Compound & Symmetry & Theory & Average volume per atom [Å3/atom] \\
\hline
GeSb$_{2}$Te$_{4}$ & R3m & r²SCAN+rVV10 & 31.1 \\